Formula; System; Functional; Remark; Lattice thermal conductivity at 300 K for a defect concentration of 1 × 10²¹ cm⁻³ [W/mK]
4H-carborundum; aluminum substitutional on carbon, 4H, hexagonal carbon site, -1 charge state, electron-phonon scattering neglected, isotropic average; HSE06 (partly with r²SCAN force constants) + T-matrix and Boltzmann transport; "the same calculation in r2SCAN missed its lab check on dopants that give free carriers; the defect's scattering is probably a little low; rough, as it's largely extrapolated to long waves; from a small supercell, whose images affect the defect strongly"; 91.4